First-principles data

Ni segregated at the fcc Rh Σ5 (210)[001] symmetric tilt GB, boundary loaded with 1.24 solute atoms per nm² / RPBE (remark: the same calculation in r2SCAN missed its lab check) / minimum segregation energy over all sites, relative to the most stable bulk Rh site (negative if bound) -0.19 eV